Calculated properties

When 6H-CdI2 (P-3m1) is calculated with r²SCAN (remark: doubtful: it includes the strain energy of another functional's geometry), the formation enthalpy is -0.87 eV per atom. When CdI2 (hexagonal) is measured, the formation enthalpy is -203.3 kJ/mol, or -0.7024 eV/atom (298 K).
We ran r2SCAN+rVV10 on β-SiC (remark: doubtful: it includes the strain energy of another functional's geometry) and found that its formation enthalpy is -0.36 eV per atom. In the lab, it shows a formation enthalpy of -65 kJ/mol (β, 298.15 K).
When HfVCSi (R3m) is calculated with MACE-MPA-0 (machine-learned potential), the formation enthalpy is -0.50 eV per atom.
We ran SevenNet-0 (machine-learned potential) on CaSn2ZnO4 (P4mm) (remark: doubtful: it includes the strain energy of another functional's geometry) and found that its formation enthalpy is -1.62 eV per atom.
When CsCuFeF6 (C2/c) is calculated with PBE+U, the formation enthalpy is -2.53 eV per atom.
When Al2NP (P3m1) is calculated with PET-MAD-S 1.6 (machine-learned potential), the formation enthalpy is -0.82 eV per atom.
When MgCuPI (P4/mmm) is calculated with PBE+D3, the formation enthalpy is -0.09 eV per atom.
When AlGaAsN (I212121) is calculated with PET-OMat-S (machine-learned potential), the formation enthalpy is -0.50 eV per atom.
We ran r²SCAN on SnGeBi2Te5 (Cm) (remark: doubtful: it includes the strain energy of another functional's geometry) and found that its formation enthalpy is -0.15 eV per atom.
When Ta2ReMoP4 (Pmm2) is calculated with r²SCAN, the formation enthalpy is -0.68 eV per atom.
We ran LDA on VN (P-62m) (remark: doubtful: it includes the strain energy of another functional's geometry) and found that its formation enthalpy is -1.63 eV per atom. When VN (B1, Fm-3m) is measured, the formation enthalpy is -217.3 kJ/mol.
We ran revPBE on GaSbBN3 (P3m1) (remark: doubtful: it includes the strain energy of another functional's geometry) and found that its formation enthalpy is 0.40 eV per atom.